First-principles data

crystal	symmetry	system	functional	remark	result
Cd<sub>3</sub>PbS<sub>4</sub>	Cm	N at the S position (N<sub>S</sub>) (next to 3 Cd), on 1 of 16 sublattice sites	r²SCAN+rVV10	-	net spin magnetic moment per cell 1 Bohr magnetons; largest local spin magnetic moment μ<sub>spin</sub> 0.543 Bohr magnetons
WSc<sub>2</sub>Ba<sub>3</sub>O<sub>9</sub>	P-3m1	neutral vacancy on the O sublattice (V<sub>O</sub>) (next to 1 W), supercell size: 30 atoms	DFT-r2SCAN	-	net spin magnetic moment per cell 0.000 Bohr magnetons
RbCl2	I4/mmm	neutral Rb interstitial, 30-atom cell	DFT-HSE06	-	net spin magnetic moment per cell 1 Bohr magnetons
La2H2Cl3I	P3m1	neutral La interstitial, 32-atom cell	rVV10	doubtful: the moment doesn't fit the electron count, so bands are partly filled on this k-mesh	net spin magnetic moment per cell 2.096 Bohr magnetons; largest local spin magnetic moment μ<sub>spin</sub> 0.299 Bohr magnetons
Ag6GeSO8	I41/amd	Mo substituting for Ag (5-fold site), 1 in 12	DFT-PBEsol	doubtful: the moment doesn't fit the electron count, so bands are partly filled on this k-mesh	net spin magnetic moment per cell 2.704 Bohr magnetons; largest local spin magnetic moment μ<sub>spin</sub> 1.280 Bohr magnetons
MnC₆N₆H₈O₂	C2/m	neutral oxygen vacancy, calculated in a cell of 46 atoms	r²SCAN+rVV10	-	net spin magnetic moment per cell 10 Bohr magnetons; largest local spin magnetic moment μ<sub>spin</sub> 4.368 Bohr magnetons
CsSiTe<sub>3</sub>	Cc	Bi at the Te position (Bi<sub>Te</sub>) (site 2 of 6), on 1 of 24 sublattice sites	DFT-PBEsol	doubtful	net spin magnetic moment per cell 0.333 Bohr magnetons; largest local spin magnetic moment μ<sub>spin</sub> 0.091 Bohr magnetons
β-V<sub>2</sub>BaP<sub>4</sub>O<sub>14</sub>	-	Cl at the O position (Cl<sub>O</sub>) (site 5 of 7), on 1 of 28 sublattice sites	DFT-PBEsol	-	net spin magnetic moment per cell 9 Bohr magnetons; largest local spin magnetic moment μ<sub>spin</sub> 1.799 Bohr magnetons
Sb<sub>2</sub>Se<sub>2</sub>Te	R3m	Ni at the Sb position (Ni<sub>Sb</sub>) (next to 3 Se and 3 Te), on 1 of 14 sublattice sites	rVV10	doubtful	net spin magnetic moment per cell 1.006 Bohr magnetons
WMo4S8Se2	Cm	Sc substituting for Mo (site 3 of 4), 1 in 12	r²SCAN+rVV10	doubtful	net spin magnetic moment per cell 0.200 Bohr magnetons; largest local spin magnetic moment μ<sub>spin</sub> 0.046 Bohr magnetons
Mo<sub>2</sub>Zn<sub>3</sub>O<sub>9</sub>	P2<sub>1</sub>/m	Ga at the Mo position (Ga<sub>Mo</sub>) (site 2 of 2), on 1 of 4 sublattice sites	DFT (LDA)	doubtful: the moment doesn't fit the electron count, so bands are partly filled on this k-mesh	net spin magnetic moment per cell 2.851 Bohr magnetons; largest local spin magnetic moment μ<sub>spin</sub> 0.557 Bohr magnetons
Ag<sub>2</sub>H<sub>2</sub>OFI	P2<sub>1</sub>	S at the F position (S<sub>F</sub>), on 1 of 4 sublattice sites	DFT-r2SCAN	-	net spin magnetic moment per cell 1 Bohr magnetons; largest local spin magnetic moment μ<sub>spin</sub> 0.316 Bohr magnetons
Cr<sub>2</sub>Ti<sub>3</sub>C<sub>2</sub>N<sub>3</sub>	R-3m	neutral vacancy on the N sublattice (V<sub>N</sub>) (next to 6 Ti), supercell size: 40 atoms	DFT-HSE06	-	net spin magnetic moment per cell 19 Bohr magnetons; largest local spin magnetic moment μ<sub>spin</sub> 2.501 Bohr magnetons
Ca6RuO8	I4/mmm	neutral H interstitial, 30-atom cell	DFT-r2SCAN	-	net spin magnetic moment per cell 3 Bohr magnetons; largest local spin magnetic moment μ<sub>spin</sub> 1.312 Bohr magnetons
Al<sub>2</sub>In<sub>3</sub>NP<sub>4</sub>	Cm	neutral vacancy on the In sublattice (V<sub>In</sub>) (next to 4 P), supercell size: 30 atoms	DFT-PBEsol	doubtful: the moment doesn't fit the electron count, so bands are partly filled on this k-mesh	net spin magnetic moment per cell 0.888 Bohr magnetons; largest local spin magnetic moment μ<sub>spin</sub> 0.171 Bohr magnetons
Fischer's salt (CoK<sub>3</sub>N<sub>6</sub>O<sub>12</sub>)	-	neutral vacancy on the K sublattice (V<sub>K</sub>) (site 2 of 2), supercell size: 44 atoms	DSH	-	net spin magnetic moment per cell 1 Bohr magnetons